Formula; Space group; System; Method; Remark; Magnetization M [μ_B/atom]
Ag2Ni3; R-3m; -; AM05; -; 0.00
wolframite-type MnReO4; P2/c; -; PBE+U; -; 0.00
W4CoNi; R-3m; -; PBEsol; -; 0.16
La2NiSnO6; P2_1/c; +1.5% equibiaxial strain in (001); PBE+U; -; 0.20
Y2Co2O3S3; P-4m2; -; PBE; -; 0.14
mawbyite (H2PbFe2As2O10); -; alternating spin-up and spin-down (110) planes; HSEsol; -; 0.00
CdMnTe2; Cm; -; HSE06; -; 0.00
MnAuAl4; I422; -; optB88-vdW; -; 0.34
HfCoNiSi2; I-4m2; -; PBE; -; 0.17
erbium niobate; I-4m2; +2% equibiaxial strain in (001); PBEsol+U; -; 0.50
Fe2AsSb; Amm2; -; revPBE; -; 0.62
RuCo3; C2/m; -; LDA; -; 0.72
EuCo8P5; Pmmn; -; PBE+U; -; 0.51
MnCo3PbGa3; R3; +2% biaxial strain parallel to (0001), zero out-of-plane strain; PW91; -; 0.63
LiCr7O12; Im-3; -; r2SCAN; -; 0.95
MnAs2O6; P-31m; -; MS2; -; 0.56
Rb3CrCl6; I4/mmm; -; LDA+U; -; 0.30
CsMn2P2; I4/mmm; -; r2SCAN; doubtful: the run may have ended in a false, metastable or unconverged electronic or spin state; 0.87
NiAs-type chromium antimonide; P6_3/mmc; -; WC; -; 1.39
TiTaCo6; P4/mmm; +1.5% equibiaxial strain in (100); LDA; -; 0.01
Mn2PI; R-3m; -; r2SCAN; not the ground state; 1.56
MnFeGa2; P4/mmm; -; PBEsol; -; 1.05
manganese dioxide; I4/m; alternating spin-up and spin-down (001) planes; PBE; -; 0.00
HfVTiO6; P3m1; at 5 GPa; PBEsol; -; 0.11
FeCoAgPb; F-43m; -; PBE; -; 1.08
TiVI6; P-31m; -0.5% [0001] uniaxial strain; LDA (VWN); -; 0.30
MnLi; Pm-3m; -; PW91; -; 0.00
copper cobalt tin sulfide; Fmm2; +2% [001] uniaxial strain; PBE+U; -; 0.00
FeHf2NbO8; Cmm2; -; WC; -; 0.42
K2Nb4V2O13; C2/m; -; PBE+U; -; 0.00
GdFe4P12; Im-3; -; PBE+U; -; 0.39
MnFePd3Ni3; Amm2; +0.75% [010] uniaxial strain; PBE; -; 1.20